crystal & space group & system & theory & result \\
\hline
PtPdSi & No. 38 & - & DFT (LDA) & electronic density of states near the Fermi level (within about 0.4 eV) 0.209 states/eV per atom \\
WTiS$_2$Te$_2$ & No. 187 & neutral antisite Te on the Ti sublattice ($\mathrm{Te_{Ti}}$), 24-atom supercell & vdW-DF2 & electronic density of states near the Fermi level (within about 0.4 eV) 0.372 states/eV per atom \\
HfWN$_2$ & No. 187 & - & DFT (PBE) & electronic density of states near the Fermi level (within about 0.4 eV) 0.305 states/eV per atom \\
YMn6Si4Ge2 & P6/mmm & - & DFT (PBEsol) & electronic density of states near the Fermi level (within about 0.4 eV) 0.619 states/eV per atom; spin polarization ratio near the Fermi energy 12.00 %; maximum site-projected spin moment 1.862 μ_B \\